a-Ta2O5 slab with 4.7 surface OH per nm², reaction O-H* + MoCl5 → O-MoCl4* + HCl at a full inhibitor layer of aniline (bound by aniline + OH* → C6H6N* + H2O; 3.9 per nm²), less one molecule per cell,, 1.27 nm² cell by r2SCAN+rVV10 (remark: not checked against measurements; one patch of a glass that a learned potential made; the adsorbed precursor is ionized, so this holds only at about one per cell; the slab has a lower form) -> reaction barrier from the adsorbed state 0.75 eV
monoclinic HfO2, H–H complex (H(i)–H(i)), charge 0, atom: O with 3 Hf at 2.03 to 2.17 Å, 1.9 Å from the defect by PBEsol ΔSCF on r2SCAN geometries (remark: such values missed their lab check) -> ΔEB(O 1s) relative to the same site in the perfect lattice -0.13 eV, O 1s core-level shift with respect to the site-averaged pristine bulk value -0.37 eV
amorphous Al2O3 with 7.2 OH per nm², reaction OH* + BuNH2 → C4H10N* + H2O (BuNH2 = butylamine), 1.11 nm² cell by optB88-vdW//r2SCAN+rVV10 (remark: r2SCAN+rVV10 missed its lab check on barriers; one patch of a glass that a learned potential made; the slab has a lower form) -> reaction barrier from the adsorbed state 1.69 eV, transition-state energy relative to the separated reactants -0.09 eV
bare InP(110), surface In atom (bonded to 3 P, and to Cl of the adsorbate; 0.4 Å below the adsorbate-free surface's top heavy atom; one of 2 alike) beside intact adsorbed HfCl4, coverage 0.68 per nm² by r2SCAN on r2SCAN+rVV10 geometries -> In Bader charge (ground state) 0.97 e, Bader atomic charge q(In) in the core-hole final state, hole charge counted 1.13 e
2H-WSe2, Bi incorporated on the Se sublattice (BiSe) by DD-RSH-CAM -> dNN(Bi–W) at q = 0 2.83 Å, Bi displacement from the ideal lattice site, charge state 0 0.41 Å
InGaZnO4 in a low-density amorphous state at 5.53 g/cm³, In atom (bonded to 5 O; 3.92 Å from the defect) at an O vacancy (charge 0; the missing O was bonded to 1 In, 1 Ga and 1 Zn; nearest metals Zn at 1.4 Å, Ga at 1.7 Å, In at 1.9 Å, Zn at 2.8 Å and Zn at 3.4 Å) by DFT-r2SCAN (remark: not checked against measurements; a learned potential made the glass; with the core hole its sign may differ) -> initial-state In 1s core-level binding energy shift relative to the In average in the defect-free film -0.41 eV, defect-induced initial-state shift in the In 1s binding energy of the same atom 0.02 eV
adlayer of atomic Ru on Ru/Si-terminated CsCl-type RuSi(110), 0.97 nm² cell by r2SCAN+rVV10//rev-vdW-DF2 (remark: not checked against measurements; lies above a mixture of thinner and denser layers in rev-vdW-DF2) -> E_form per adsorbate (mean, 6.2 nm⁻², μ_Ru = bulk Ru) 1.39 eV
(2×1) Ge(100) with one hydrogen atom chemisorbed on each atom of the surface dimers, etch step (*Ge)2(*GeH)GeF + HF(g) + HF(g) → (*Ge)2GeF2 + *GeH2 + HF(g) (HF breaking the Ge-Ge dimer bond, with a second HF as the proton's relay), 1.28 nm² cell by transition-state theory on HSE06-D3(BJ)//r2SCAN+rVV10 with a ωB97M-V cluster correction (remark: r2SCAN+rVV10 missed its lab check on barriers; a higher saddle may lie on the way) -> log10 of the rate constant in s⁻¹ for reaction from the adsorbed state at 25 °C -16.5, log10 of the rate constant in s⁻¹ for reaction from the adsorbed state at 250 °C -4.1, log10 of the rate constant in s⁻¹ for reaction from the adsorbed state at 600 °C 2.5
bare monoclinic ZrO2(-111), ordered monolayer of the thiol C8H18S (R-SH → RS* + H*, R = octyl, H* on a surface anion), 4.51 molecules per nm², 2 per cell by rev-vdW-DF2 (remark: this kind of calculation missed its lab check; such tilts were far too large; protons moved, so the layer isn't quite the equation's product) -> average tilt of the tails away from the perpendicular to the surface 40.5 °
amorphous In-Ga-Zn-O (In:Ga:Zn = 1:1:4), O atom (bonded to 4 Zn; 3.12 Å from the defect) at an O vacancy holding one H (charge -1; as H on metal; the missing O was bonded to 1 Ga and 3 Zn; nearest metals Ga at 1.7 Å, Zn at 2.0 Å, Zn at 2.5 Å, Zn at 2.6 Å and Zn at 3.3 Å) by LAK on r2SCAN geometries (remark: such values missed their lab check; a learned potential made the glass; it may ionize in a larger cell; metals trap two of the electrons, and in HSE06 such forms are almost never as stable as charge +1; includes a lasting rearrangement of the glass) -> ¹⁷O NMR quadrupolar coupling parameter C_Q -2.63 MHz
CHNH_ads on platinum (111) by RPBE//rev-vdW-DF2 (remark: the same calculation in rev-vdW-DF2 missed its lab check) -> reaction energy to form it from the gases CH4, NH3 and H2 1.92 eV
CuAl(110) (#12), outer planes as cut: Cu/Al/Cu/Cu at depths of 0.0/0.4/0.6/1.0 Å, axes: 12.1 × 4.1 × 6.9 Å by rev-vdW-DF2 (remark: not checked against measurements) -> surface formation energy (at mid-range chemical potentials) 1.72 J/m², surface formation energy (Al-poor limit) 1.66 J/m², surface formation energy (Al-rich limit) 1.79 J/m²
clean Ru(0001), reaction [C4H9S]* + HfCp(NMe2)3 → NMe2* + [C4H9S]Hf(C5H5)(NMe2)2 (HfCp(NMe2)3 = (cyclopentadienyl)tris(dimethylamido)hafnium) at a full inhibitor layer of butanethiol (bound by BuSH → C4H9S* + ½ H2; 5.7 per nm²), less one molecule per cell,, 1.57 nm² cell, gas at 10 Pa by transition-state theory on optB88-vdW//r2SCAN+rVV10 (remark: not checked against measurements; from a constrained structure, not a true saddle; with estimated vibrations) -> decadic logarithm of the rate coefficient in s⁻¹ for reaction out of the adsorbed state at 250 °C -38.9
B20 CoSi (#198), Ga incorporated on the Si sublattice (GaSi) by DFT-PBEsol (remark: not checked against measurements) -> lowest principal elastic dipole moment (positive sign: defect expands the lattice) 3.5 eV, middle principal value of the elastic dipole tensor Pij (positive = expands the crystal) 3.5 eV, P1 (elastic dipole principal values ordered P1 ≥ P2 ≥ P3, positive for dilatation of the crystal) 5.9 eV
amorphous In-Ga-Zn-O (In:Ga:Zn = 2:2:1), Zn atom (neighbours O at 2.02, 2.15, 2.18, 2.19 and 2.29 Å; H at 1.76 Å; nearest metal Ga at 3.05 Å; 1.76 Å from the defect) at interstitial H (charge -1; as H on metal; nearest metals Zn at 1.8 Å, In at 1.8 Å, Ga at 2.5 Å, Ga at 3.1 Å and In at 3.2 Å) by LAK ΔSCF on r2SCAN geometries (remark: not checked against measurements; a learned potential made the glass; usually not the lowest form at this charge; without the cell's charged background, about 0.2 eV higher per unit of positive charge) -> ΔEB(Zn 2p) with respect to the pristine-film Zn average -0.26 eV
cubic Y2O3, B incorporated on the Y sublattice (BY), on the 8a site with 6 O neighbours at a mean 2.28 Å by DD-RSH-CAM (remark: this charge state isn't settled) -> dNN(B–O) at q = +4 1.38 Å, B displacement from the ideal lattice site, charge state +4 1.22 Å, dNN(B–O) at q = +3 1.37 Å, B displacement from the ideal lattice site, charge state +3 1.30 Å, dNN(B–O) at q = +1 1.37 Å, B displacement from the ideal lattice site, charge state +1 1.28 Å
zinc-blende SiC, B incorporated on the C sublattice (BC), 3C polytype, charge +1, spin 1, about C3v symmetry, nucleus: Si with 3 C at 1.89 Å and 1 B at 1.93 Å, 1.93 Å from the atom with the most spin by DFT-HSE06 (remark: the ground state is unsure; the isotropic part lacks core polarization) -> ²⁹Si HFC Axx (principal value of smallest magnitude) 19.1 MHz, median-magnitude eigenvalue of A(²⁹Si) 19.1 MHz, ²⁹Si HF tensor principal value Aii (largest in magnitude) 20.8 MHz
gas-phase reaction Hf(CH3O)3Cp + B(OH)(OSiH3)2 → Hf(OB(OSiH3)2)(CH3O)2Cp + CH3OH, second reactant: a molecular model of boron's hydroxyl; surface modeled: silica by PW6B95-D3(BJ)//ωB97X-D3(BJ) (remark: not checked against measurements) -> ΔH_rxn at 298 K -17.1 kJ mol⁻¹
amorphous Si3N4 with 4.3 NH2 and 4.3 NH per nm², surface N atom (bonded to H and Si, and to Si of the adsorbate; 1.1 Å below the adsorbate-free surface's top heavy atom) beside intact adsorbed SiCl4, coverage 0.86 per nm² by r2SCAN+rVV10 (remark: one small patch, and a learned potential made the glass; the surface is metastable, as it has a lower form; a bond of the surface opens) -> N–H bond length 1.01 Å, N–Si bond length 1.72 Å, N–Si bond length to the adsorbate 1.72 Å
monoclinic Hf0.5Zr0.5O2, space group P21/c, doped with barium (9.38% of cation sites) and containing 4.69% compensating oxygen vacancies, stress-free, one quasi-random Zr15Hf14Ba3O61 cell by DFT-PBEsol (remark: not checked against measurements) -> shortest pseudocubic lattice parameter 5.158 Å, intermediate-length cell edge in the pseudocubic setting 5.255 Å, longest cell edge in the pseudocubic setting 5.315 Å
bulk SnO2 (P42/mnm) in which Sb substitutes for 6.25 mol% of the Sn (dopant density 1.7×10²¹ cm⁻³), periodic array of neutral dopants, at the undoped r2SCAN lattice, no spin-orbit coupling by LAK on r2SCAN geometries (remark: the same calculation in HSE06 missed its lab check) -> calculated ΔEg on doping (host-like band edges) -0.202 eV
amorphous In-Ga-Zn-O (In:Ga:Zn = 1:1:2), O atom (bonded to 2 Ga and 1 Zn; 2.99 Å from the defect) at an O vacancy holding one H (charge +1; as H on metal; the missing O was bonded to 2 Ga and 1 Zn; nearest metals Ga at 1.8 Å, Ga at 2.1 Å, Ga at 3.2 Å, Zn at 3.4 Å and Zn at 3.4 Å) by LAK on r2SCAN geometries (remark: such values missed their lab check; a learned potential made the glass; includes a lasting rearrangement of the glass) -> ¹⁷O NMR quadrupolar coupling parameter C_Q 4.68 MHz
HfO2 in the tetragonal P42/nmc structure with In replacing 6.25% of the cations, charge-balanced by vacancies on 1.56% of the O sites, clamped to the polar phase's (111) plane at -2% biaxial strain, in its own lowest orientation, one quasi-random Hf30In2O63 cell by r2SCAN+rVV10 (remark: the tetragonal cell is distorted, and is tetragonal only on average) -> V per cation 34.10 Å3, in-plane film stress, averaged over the two in-plane directions (tensile > 0) 3.0 GPa
amorphous In-Ga-Zn-O (In:Ga:Zn = 1:4:1), Ga atom (bonded to 4 O and 1 H; to 5 O without the defect; 1.97 Å from the defect) at an O vacancy holding one H (charge +1; as H on metal; the missing O was bonded to 3 Ga; nearest metals Ga at 1.8 Å, Ga at 2.0 Å, Ga at 2.2 Å, Ga at 3.1 Å and Zn at 3.1 Å) by LAK on r2SCAN geometries (remark: such values missed their lab check; a learned potential made the glass) -> NQCC C_Q for Ga-71 20.0 MHz